Simulation summary

crystal; space group; functional; result
PdZr2H2; #139; DFT-r2SCAN; "crystal density 7.49 g/cm³; energy above the lowest-energy combination of other phases 61 meV per atom; E_coh 4.62 eV atom⁻¹; DOS(EF) 0.64 per eV per atom"
Hg3Au4MgPr2; #166; DFT-r2SCAN; formation enthalpy -0.6 eV atom⁻¹